Calculated properties

At the DFT (PBEsol) level, the Cu$_\text{Nb}$ defect (12-fold site) in Nb$_{3}$B$_{2}$ (P4/mbm, tetragonal) (1 in 18) shows a density of states within about 0.4 eV of the Fermi level of 0.347 states/eV per atom.

At the DFT (PBEsol) level, the La$_\text{W}$ defect in δ-tungsten mononitride (25% La) shows a density of states within about 0.4 eV of the Fermi level of 0.346 states/eV per atom.

According to DFT (r2SCAN), InAlBSb$_{3}$ (Imm2, orthorhombic) has a density of states within about 0.4 eV of the Fermi level of 0.071 states/eV per atom.

According to HISS, TaFe4In (F-43m) has a density of states within about 0.4 eV of the Fermi level of 0.422 states/eV per atom, a spin polarisation near the Fermi level of -48.93 % and a largest spin moment on one atom of 3.015 μB.

According to optB88-vdW, the Pd$_\text{Ta}$ defect in ditantalum silicide (I4/mcm, tetragonal) (1 in 16) has a density of states within about 0.4 eV of the Fermi level of 0.570 states/eV per atom.

According to WC, BC$_{2}$V$_{6}$ (R$\bar{3}$, rhombohedral) has a density of states within about 0.4 eV of the Fermi level of 0.753 states/eV per atom.

According to r²SCAN+rVV10, the neutral Vac$_\text{Mg}$ defect (site 2 of 2) in Mg$_{2}$FeRh$_{4}$Ge (P4/mmm, tetragonal) (32-atom cell) has a density of states within about 0.4 eV of the Fermi level of 0.327 states/eV per atom, a spin polarisation near the Fermi level of 1.60 %, a net spin moment of the cell of 18.51 μB and a largest spin moment on one atom of 3.533 μB.

According to vdW-DF-cx, the Ir$_\text{V}$ defect in D022 vanadium trialuminide (1 in 9) has a density of states within about 0.4 eV of the Fermi level of 0.334 states/eV per atom.

At the DFT (r2SCAN) level, a neutral Sc-on-Mg antisite (next to 8 Mg and 4 Sc) in Mg5Sc4 (I4/mmm) (27-atom cell) (remark: doubtful: the average over energy may be far from the value at the Fermi level itself, and can even change the other way) shows a density of states within about 0.4 eV of the Fermi level of 1.004 states/eV per atom.

According to hybrid DFT (HSE06), the neutral Vac$_\text{Ru}$ defect in NbRu$_{2}$Cu (P4/mmm, tetragonal) (32-atom cell) has a density of states within about 0.4 eV of the Fermi level of 0.613 states/eV per atom.

According to DFT (r2SCAN), Ti$_{2}$AlC (R3m, rhombohedral) has a density of states within about 0.4 eV of the Fermi level of 0.396 states/eV per atom.

At the hybrid DFT (HSE06) level, the As$_\text{Ge}$ defect in Y$_{4}$Ge$_{2}$N (I4/mmm, tetragonal) (1 in 10) shows a density of states within about 0.4 eV of the Fermi level of 0.538 states/eV per atom.

At the AM05 level, the Sb$_\text{Nb}$ defect in C15 NbCo$_{2}$ (1 in 8) shows a density of states within about 0.4 eV of the Fermi level of 1.496 states/eV per atom.

At the DFT (PBEsol) level, CoNi$_{2}$AgAl$_{4}$ (P4/mmm, tetragonal) shows a density of states within about 0.4 eV of the Fermi level of 0.468 states/eV per atom, a spin polarisation near the Fermi level of -7.00 % and a largest spin moment on one atom of 0.384 μB.

At the DFT (PBEsol) level, the C$_\text{N}$ defect in Y$_{2}$SnN (P6$_{3}$/mmc, hexagonal) (1 in 8) shows a density of states within about 0.4 eV of the Fermi level of 0.349 states/eV per atom.

According to DFT-LDA, the neutral Vac$_\text{Zr}$ defect in HfZrTaSi$_{6}$ (P2, monoclinic) (36-atom cell) has a density of states within about 0.4 eV of the Fermi level of 0.348 states/eV per atom.

According to mBEEF, ScNiCuSn (F$\bar{4}$3m, cubic) has a density of states within about 0.4 eV of the Fermi level of 0.391 states/eV per atom.

At the MS-PBEl level, the Zn$_\text{In}$ defect in Cd$_{3}$In (P4/mmm, tetragonal) (under +0.8% of biaxial strain in the (001) plane, 25% Zn) (remark: doubtful) shows a density of states within about 0.4 eV of the Fermi level of 0.315 states/eV per atom.

At the DFT (r2SCAN) level, the Ta$_\text{Ca}$ defect in Ba$_{4}$SrCa$_{2}$ (R$\bar{3}$m, rhombohedral) (25% Ta) shows a density of states within about 0.4 eV of the Fermi level of 1.484 states/eV per atom.

At the WC level, Mg$_{4}$GaSn$_{3}$ (P4/mmm, tetragonal) (remark: doubtful) shows a density of states within about 0.4 eV of the Fermi level of 0.436 states/eV per atom.

According to DFT (PBEsol), the neutral Vac$_\text{Ru}$ defect in NbRuRhPt (Pmmm, orthorhombic) (32-atom cell) has a density of states within about 0.4 eV of the Fermi level of 0.611 states/eV per atom.

At the AM05 level, TiV$_{3}$O$_{8}$ (C222, orthorhombic) shows a density of states within about 0.4 eV of the Fermi level of 0.554 states/eV per atom, a spin polarisation near the Fermi level of 88.34 % and a largest spin moment on one atom of 1.009 μB.

According to rMS-RPBEl, Sn$_{4}$Ge$_{2}$PbSi (Cm, monoclinic) has a density of states within about 0.4 eV of the Fermi level of 0.098 states/eV per atom.

According to DFT (r2SCAN), a neutral N interstitial in V3N2 (R-3c) (40-atom cell) has a density of states within about 0.4 eV of the Fermi level of 0.671 states/eV per atom.